First-principles data

Compound  Space group  Method  Result
BaAl₂Si₂  I4/mmm  r2SCAN  unscreened free-electron (Drude) plasma energy 2.93 eV; minimum unscreened plasma energy over polarizations 2.73 eV; position of the lowest plasmon resonance 12.57 eV; total solar absorptance of an opaque surface 57 %; visible light transmission (VLT) through a 10 nm film 25 %; width of the hyperbolic region 0.00 eV
MnFeZn  I4mm  r2SCAN  unscreened free-electron (Drude) plasma energy 5.84 eV; minimum unscreened plasma energy over polarizations 5.72 eV; position of the lowest plasmon resonance 13.93 eV; negative of the ratio of the real to the imaginary part of the permittivity at 633 nm 0.28; total solar absorptance of an opaque surface 36 %; visible light transmission (VLT) through a 10 nm film 29 %
BaScSe2  R-3m  r2SCAN+rVV10  unscreened free-electron (Drude) plasma energy 3.87 eV; minimum unscreened plasma energy over polarizations 3.71 eV; position of the lowest plasmon resonance 1.73 eV; transparency bandwidth above the plasmon resonance 0.00 eV; total solar absorptance of an opaque surface 62 %; visible light transmission (VLT) through a 10 nm film 88 %
Ce₂RhIr  P2₁/m  r2SCAN  unscreened free-electron (Drude) plasma energy 3.55 eV; minimum unscreened plasma energy over polarizations 3.26 eV; position of the lowest plasmon resonance 12.56 eV; total solar absorptance of an opaque surface 42 %; visible light transmission (VLT) through a 10 nm film 14 %; width of the hyperbolic region 0.00 eV
Ba₂Pt₄SnSb₃  P4̄m2  r2SCAN  unscreened free-electron (Drude) plasma energy 4.21 eV; minimum unscreened plasma energy over polarizations 2.60 eV; position of the lowest plasmon resonance 12.20 eV; negative of the ratio of the real to the imaginary part of the permittivity at 633 nm 0.23; total solar absorptance of an opaque surface 44 %; visible light transmission (VLT) through a 10 nm film 37 %
Mn₂TiSb  Fm3̄m  r2SCAN  unscreened free-electron (Drude) plasma energy 2.86 eV; position of the lowest plasmon resonance 17.93 eV; total solar absorptance of an opaque surface 47 %; visible light transmission (VLT) through a 10 nm film 20 %; mean ε2 over 800–2500 nm (interband only, no Drude term) 27
ScRh₄Zn₈  I4/mmm  r2SCAN  unscreened free-electron (Drude) plasma energy 4.86 eV; minimum unscreened plasma energy over polarizations 3.66 eV; position of the lowest plasmon resonance 13.45 eV; negative of the ratio of the real to the imaginary part of the permittivity at 633 nm 0.19; total solar absorptance of an opaque surface 38 %; visible light transmission (VLT) through a 10 nm film 36 %
ScHf₂Ni₄Ge₂Si₂  Immm  r2SCAN  unscreened free-electron (Drude) plasma energy 2.47 eV; minimum unscreened plasma energy over polarizations 1.72 eV; position of the lowest plasmon resonance 18.09 eV; total solar absorptance of an opaque surface 50 %; visible light transmission (VLT) through a 10 nm film 23 %; width of the hyperbolic region 0.00 eV